DFT results

| Formula | Space group | System | Method | Result |
|---|---|---|---|---|
| Sc2CH2 | No. 164 | - | HLE17 | DOS within ~0.2 eV of E_F 0.087 states/eV per atom |
| TiVSi | P4/nmm | +1% uniaxial strain along [100] | WC | DOS within ~0.2 eV of E_F 0.533 states/eV per atom |
| LaZn2HgSi | I4mm | - | DFT (r2SCAN) | DOS within ~0.2 eV of E_F 0.239 states/eV per atom |
| Y2AgSn intermetallic | No. 38 | - | hybrid DFT (HSE06) | DOS within ~0.2 eV of E_F 0.495 states/eV per atom; mean magnitude of the group velocity on the Fermi surface 3.480 10⁵ m/s; Hill-averaged shear modulus G_H 38.19 GPa; E_VRH 96.01 GPa; ν (Hill average) 0.257; speed of sound (longitudinal, polycrystalline) 4.314 km/s |